Simulation summary

Crystal  System  Method  Remark  298 K enthalpy referenced to the isolated reactants [kJ/mol]
product complex of the gas-phase protolysis IrCp(CO)2 + HI → IrI(CO)2 + CpH  spin singlet  PW6B95-D3(BJ)//ωB97X-D3(BJ)  not checked against measurements  -49.0